Within optB88-vdW, Pt (No. 166) (-1% (0001) biaxial strain) is found to have a computed bandgap of 0.00 eV. As measured, unstrained Pt (phase not stated) has a band gap of 0 eV (a metal, no gap).
lutetium iron gallium carbide (Lu$_{2}$FeGaC) (No. 123) was studied in PBEsol, where its computed bandgap equals 0.00 eV.
Within PBEsol, the Ir-Pt-Al compound Ir$_{2}$PtAl$_{3}$ (No. 123) is found to have a computed bandgap of 0.00 eV.
cesium tantalum bromide (Cs$_{2}$TaBr$_{6}$) (No. 164) was studied in MS-PBEl, where its computed bandgap equals 0.00 eV.